Simulation summary

r²SCAN predicts that ZnPt3V2 (P4/mmm) (uniaxial [001] strain of -0.75%) has an average transverse strain of 0.215 %. r²SCAN+rVV10 predicts that NbTa (Fd-3m) has a density of electronic states g(E) within roughly 0.2 eV on either side of the Fermi level of 1.334 states/eV per atom and a Fermi-surface average of vF of 5.681 10⁵ m/s. r²SCAN+rVV10 predicts that TiGeO4 (F-43m) (remark: doubtful: the cell and its end members may not have kept one structure) has a formation energy referenced to the Fd-3m phases of TiO2 and GeO2 of -48.03 meV atom⁻¹. GGA-PBEsol predicts that Au2Tl2Se3S (Amm2) (uniaxial [010] strain of +2.4%) has a density of electronic states g(E) within roughly 0.2 eV on either side of the Fermi level of 0.113 states/eV per atom, a strain energy per atom of 1.075 meV atom⁻¹ and a uniaxial stress (tension positive) of 0.554 GPa. HSE gives GaPt4Ba (F-43m) a mean atomic volume of 19.2 Å³ per atom. PET-OMat-S (machine-learned potential) gives Cd5BeSe2Te4 (P3m1) a shear modulus (VRH average) of 14.99 GPa, a Young's modulus E in the Hill approximation of 39.92 GPa, a C11 of 56.88 GPa, a C12 of 30.45 GPa, a C13 of 26.69 GPa and a C33 of 75.76 GPa. PET-OMat-S (machine-learned potential) gives Pd2Ba2SiGe5 (Amm2) an incompressibility of 66 GPa. HSE gives lithium indium ditelluride (LiInTe2) (P-3m1) (4 GPa) a calculated lowest direct bandgap of 1.617 eV. Experiment gives LiInTe2 (chalcopyrite, I-42d) at ambient pressure a band gap of 1.46 eV. r²SCAN gives BaSr2CaO4 (Cmmm) a CBM effective mass of 0.54 m0. r²SCAN gives tungsten hemiboride (W2B) (I4/mcm) (+1.5% isotropic strain within the (110) plane) a density of electronic states g(E) within roughly 0.2 eV on either side of the Fermi level of 0.524 states/eV per atom, a strain energy per atom of 10.34 meV atom⁻¹ and an average in-plane stress (σxx + σyy)/2 (tensile > 0) of 9.010 GPa. optB88-vdW predicts that HgCdS2 (I-42d) has an enthalpy of formation of -0.51 eV/atom. CAM-B3LYP+SOC predicts that Na2GeTeO6 (R-3) has a calculated VBM–CBM gap of 5.66 eV.